First-principles data

Sc₅Co₄Ni (P4/mmm), +2.4% strain applied along the [100] axis by HSE06 (remark: doubtful: the cells may be in different spin or electronic states, so their differences needn't come from the stated change) => DOS near EF (about ±0.2 eV) 0.369 states/eV per atom, spin polarisation near the Fermi level 4.83 %, max. atomic spin moment ms 1.515 μ_B, E_strain 5.571 meV/atom
Ba₂ZnSi (R3m) by HSE06 => DOS near EF (about ±0.2 eV) 0.594 states/eV per atom, average Fermi velocity 2.829 10⁵ m/s, G_Hill 10.88 GPa, Hill Young's modulus EH 27.89 GPa, elastic stiffness constant C11 63.14 GPa, elastic stiffness constant C12 9.61 GPa
MgHg3O4 (Cmmm) by EV93 => DOS near EF (about ±0.2 eV) 0.117 states/eV per atom
VMoN (P31m) by OFR2 => DOS near EF (about ±0.2 eV) 0.783 states/eV per atom
In₄AuSb₅ (Imm2), lattice fixed to that of In₄GaSb₅ by optB88-vdW => DOS near EF (about ±0.2 eV) 0.494 states/eV per atom
MgTiPtZn (F-43m) by r²SCAN => DOS near EF (about ±0.2 eV) 0.460 states/eV per atom, average Fermi velocity 3.074 10⁵ m/s, isotropically averaged Drude plasma energy 2.613 eV, direction-averaged ρλ 20.09 10⁻¹⁶ Ω m²
NbZr₂TiN₂ (Amm2), lattice fixed to that of HfZr₂TiN₂ by r²SCAN => DOS near EF (about ±0.2 eV) 0.440 states/eV per atom, isotropically averaged Drude plasma energy 3.543 eV, direction-averaged ρλ 16.69 10⁻¹⁶ Ω m²
VMoSi₂ (Pmm2), lattice fixed to that of TiMoSi₂ by PBEsol => DOS near EF (about ±0.2 eV) 0.751 states/eV per atom, average Fermi velocity 4.075 10⁵ m/s, isotropically averaged Drude plasma energy 5.477 eV, direction-averaged ρλ 8.361 10⁻¹⁶ Ω m²
CuSi (Immm), at 2.5 GPa by r2SCAN+rVV10 => DOS near EF (about ±0.2 eV) 0.238 states/eV per atom, average Fermi velocity 8.560 10⁵ m/s
Mn₂Fe (C2/c) by vdW-DF-cx => DOS near EF (about ±0.2 eV) 1.105 states/eV per atom
ordered RuCuZn₁.₅Cd₀.₅ (Fmmm), +2% isotropic strain within the (001) plane by AM05 => DOS near EF (about ±0.2 eV) 0.465 states/eV per atom, E_strain 9.841 meV/atom, ⟨σ∥⟩ (tension positive) 5.063 GPa
tetragonal Nb₄N₃ by PBEsol => DOS near EF (about ±0.2 eV) 0.398 states/eV per atom
InAu₂Sb (Pm) by HSEsol+SOC (remark: doubtful: it relaxed to a cell whose proportions differ from the given one's by over 8%) => DOS near EF (about ±0.2 eV) 0.331 states/eV per atom, average Fermi velocity 10.02 10⁵ m/s
Nb₂WCN₂ (Amm2), applied [010]–[001] shear of +4.5% by r²SCAN => DOS near EF (about ±0.2 eV) 0.145 states/eV per atom, E_strain 13.80 meV/atom, shear stress τ 9.245 GPa
CoTeI (Pmmn), +0.8% uniaxial strain along [100] by OFR2 => DOS near EF (about ±0.2 eV) 0.402 states/eV per atom
La₃Te₂S (P3̄m1), pressure: 4 GPa by r²SCAN => DOS near EF (about ±0.2 eV) 0.631 states/eV per atom, unscreened plasma energy in the basal plane 3.765 eV, direction-averaged ρλ 17.34 10⁻¹⁶ Ω m², basal-plane ρλ 18.87 10⁻¹⁶ Ω m², product of resistivity and electron mean free path along the c direction 14.93 10⁻¹⁶ Ω m²
Rh2Cu3 (R-3m) by HSE06 => DOS near EF (about ±0.2 eV) 0.536 states/eV per atom, spin polarisation near the Fermi level -61.36 %, max. atomic spin moment ms 1.156 μ_B
ScPdCoIn (F4̄3m) by HSE06 => DOS near EF (about ±0.2 eV) 0.318 states/eV per atom, spin polarisation near the Fermi level 17.15 %, G_Hill 59.55 GPa, Hill Young's modulus EH 151.7 GPa, elastic stiffness constant C11 161.8 GPa, elastic stiffness constant C12 86.76 GPa
GaGe (Cmc2₁) by optB88-vdW => DOS near EF (about ±0.2 eV) 0.176 states/eV per atom, average Fermi velocity 10.07 10⁵ m/s
EuMoCoP₂ (I4̄m2), lattice fixed to that of EuFeCoP₂ by LDA+U => DOS near EF (about ±0.2 eV) 0.920 states/eV per atom, spin polarisation near the Fermi level 6.69 %, max. atomic spin moment ms 6.689 μ_B
Ge₈SiC (Imm2) by LDA => DOS near EF (about ±0.2 eV) 0.090 states/eV per atom
Nb4RuMo3 (P4/mmm) by PBEsol => DOS near EF (about ±0.2 eV) 0.628 states/eV per atom, G_Hill 88.76 GPa, Hill Young's modulus EH 236.8 GPa, elastic stiffness constant C11 402.9 GPa, elastic stiffness constant C12 161.4 GPa, elastic stiffness constant C13 148.6 GPa
YLaSi₂ (Pmc2₁), lattice fixed to that of CaLaSi₂ by SOGGA => DOS near EF (about ±0.2 eV) 0.669 states/eV per atom
GaAsSiO (P4/nmm) by r²SCAN => DOS near EF (about ±0.2 eV) 0.266 states/eV per atom
Zn3PdAg (C2/c) by r²SCAN => DOS near EF (about ±0.2 eV) 0.270 states/eV per atom
Cu2PtNiAl2 (P4mm) by PBEsol => DOS near EF (about ±0.2 eV) 0.413 states/eV per atom
aluminum diboride (AlB₂) (P6/mmm), +1% strain applied along the [0001] axis by PBEsol => DOS near EF (about ±0.2 eV) 0.127 states/eV per atom, E_strain 1.176 meV/atom, tension-positive uniaxial stress 3.945 GPa
RhAl₃ (Pm3̄n) by WC => DOS near EF (about ±0.2 eV) 0.168 states/eV per atom
Ga₂SbS₄ (I4/m) by optB86b-vdW (remark: doubtful: a missing or small moment may come from starting with too little spin, or none) => DOS near EF (about ±0.2 eV) 0.649 states/eV per atom
BaMgPd₂Cd₂ (P3̄m1), lattice fixed to that of BaMgPd₂Zn₂ by rSCAN => DOS near EF (about ±0.2 eV) 0.371 states/eV per atom
L12 Ni3Co (Pm-3m) by AM05+SOC => DOS near EF (about ±0.2 eV) 1.543 states/eV per atom, max. atomic spin moment ms 1.694 μ_B, maximum absolute local orbital moment 0.100 μ_B [experiment: Ni3Co (Fm-3m): ordered moment 1.9 μB (for Co, neutron diffraction)]
Zr2CSn (R-3m) by optB86b-vdW => DOS near EF (about ±0.2 eV) 0.531 states/eV per atom, average Fermi velocity 4.710 10⁵ m/s